Computed values

Q: What does DFT-HSE06 give for BaVMnP2 (space group I-4m2) (-1.5% biaxial strain in the (001) plane) (remark: doubtful)?
A: The magnetic moment is 0.40 μB/atom.

Q: What does GAM give for intermetallic NbMo4Co (space group No. 216) (remark: not the ground state)?
A: The magnetic moment is 0.55 μB/atom.

Task: estimate the DFT-HSE06 result for MgMnTeO6 (space group No. 149) (pressure: 8 GPa) (remark: not the ground state).
Answer: magnetic moment 0.33 μB/atom

Q: What does DFT-r2SCAN give for Y2CoWO6 (yttrium cobalt tungsten oxide) (space group No. 148) (AFM, alternating (10-11) planes)?
A: The magnetic moment is 0.10 μB/atom.

Q: What does DFT (LDA) give for intermetallic MnCo2Ga3 (space group No. 123)?
A: The magnetic moment is 0.43 μB/atom.

Task: estimate the BLYP result for intermetallic Fe2CoMn3 (space group No. 10) (pressure: 8 GPa).
Answer: magnetic moment 0.00 μB/atom

Q: What does DFT-HSE06 give for UNiSb (space group P63/mmc)?
A: The magnetic moment is 0.93 μB/atom.

Task: estimate the DFT-r2SCAN result for CoPdAu2In (space group P3m1) (+2% uniaxial strain along [0001], other dimensions held).
Answer: magnetic moment 0.00 μB/atom